Simulation summary

- CH₂C(O)CHC(CH)O adsorbed on Rh(111) with an O precoverage of 6.0 nm⁻², surface cell area 1.01 nm²: RPBE//rev-vdW-DF2 (remark: the same calculation in rev-vdW-DF2 missed its lab check on clean surfaces) formation energy relative to CH₄(g), H₂O(g) and H₂(g) 9.13 eV, shift in adsorption energy vs. the clean surface (positive if weaker) 1.25 eV